Co1 Cu2 O7 Ra2 Y1 (Pmmm) by r²SCAN+U => hole effective mass along b 0.39 m_e, hole effective mass along a 0.39 m_e
Br1 In1 Se1 (P2_1/c) by r²SCAN+rVV10 => DOS-weighted average of E − E_VBM over occupied Br 4p states -2.14 eV
elpasolite K2LiScF6 (Fm-3m) by r2SCAN => average net Bader charge per K atom 0.89 e, average net Bader charge per Li atom 0.92 e, average net Bader charge per Sc atom 2.21 e, average net Bader charge per F atom -0.82 e
As2 Ce2 O2 V1 Zn1 (P-4m2) by r2SCAN => magnetization 0.40 T, DOS spin polarization at EF 100 %